Calculated properties

Compound, Case, Method, Remark, "Activation energy for defect diffusion (charge +2, 100–400 °C) [eV]", "log10 of the pre-exponential factor of the diffusion coefficient in cm²/s, q = +2, from 100 to 400 °C"
oxygen vacancy in amorphous InGaZnO4 (cooling rate 270 K/ps), "structure 4, 168 atoms per cell", r2SCAN + transition-state theory, a learned potential made the glass; not checked against measurements; corrected for the glass's own relaxation, 1.80, -1.3